Simulation summary

When hexagonal Be₃Y₂As₄ (P-6m2) is calculated with DFT-PBEsol, the average volume per atom is 21 A^3/atom.